First-principles data

α-cristobalite SiO2(101) with a surface F concentration of 4.9 × 10¹⁴ atoms/cm², etch step (*O)3SiF + ClF3(g) → (*O)2SiF2 + *OClF2 (ClF3 breaking the Si-O back bond), cell area 1.63 nm² | RPBE//r2SCAN+rVV10 (remark: r2SCAN+rVV10 missed its lab check on barriers; a lower path may exist) | activation barrier (from the adsorbed state) 0.99 eV | transition-state energy (relative to the separated reactants) 1.18 eV | overall barrier (largest rise from any state to a later one) 1.27 eV
Si(111) with a monolayer of H (one on each outermost Si atom), etch step (*Si)SiF3 + HF(g) + H2O(g) → *SiH + H2O(g) + SiF4(g) (HF breaking the last Si-Si back bond, with H2O as the proton's relay), cell area 1.15 nm² | r2SCAN+rVV10 (remark: this method missed its lab check on barriers; a lower path may exist) | activation barrier (from the adsorbed state) 1.42 eV | transition-state energy (relative to the separated reactants) 0.60 eV | reverse barrier (from the adsorbed products) 2.17 eV